Calculated properties

Task: estimate the r2SCAN result for trigonal Ga5InAs5Sb (P3m1, no. 156).
Answer: calculated energy gap 0.00 eV

Task: estimate the r²SCAN+D3(BJ)-ATM result for monoclinic Sr6Te5Se (C2/m, no. 12) (remark: doubtful).
Answer: CBM effective mass 0.36 m0

Task: estimate the HSE06+D3(BJ) result for trigonal SnTiS2Se2 (P-3m1, no. 164).
Answer: compression modulus 45 GPa

Q: What does vdW-DF3-opt1 give for orthorhombic AgSn intermetallic (Pmma, no. 51)?
A: The electronic density of states near the Fermi level (within about 0.2 eV) is 0.326 states/eV per atom and the average electron speed at the Fermi level is 10.57 10⁵ m/s.

Q: What does AM05 give for BeGaB (F-43m)?
A: The formation enthalpy is 0.15 eV per atom.

Task: estimate the r2SCAN result for tetragonal ordered SrGe0.5Si0.5N2 (I-4, no. 82).
Answer: density 5.026 g cm⁻³, mean nearest-neighbour distance 1.983 Å, a-axis length 5.536 Å, cell parameter along the c axis 7.157 Å and ⟨d⟩ from the Sr site to its 4 NNs 2.598 Å

Task: estimate the r2SCAN result for orthorhombic PtSiS (Pca2_1, no. 29) (remark: without LO-TO splitting).
Answer: highest optical phonon frequency at Γ 452 cm^-1

Q: What does HISS give for hexagonal Zn3SeC3 (P-6m2, no. 187) (remark: without LO-TO splitting)?
A: The highest optical phonon frequency at Γ is 1611 cm^-1.

Q: What does WC give for tetragonal CdSiN2 (I-42d, no. 122)?
A: The formation enthalpy is -0.63 eV per atom.

Q: What does SevenNet-l3i5 (machine-learned potential) give for cubic BaPO3 (Fm-3m, no. 225) (remark: without LO-TO splitting)?
A: The highest optical phonon frequency at Γ is 722 cm^-1.

Q: What does r²SCAN+D3(BJ)-ATM give for orthorhombic ordered In0.25Al0.75As (Pmm2, no. 25)?
A: The static ε_r is 11.1.

Task: estimate the HSE06 result for orthorhombic ordered Cs0.25Rb0.25Li0.5Br0.5Cl0.5 (Amm2, no. 38).
Answer: highest zone-center phonon frequency of the computed cell 340.2 cm^-1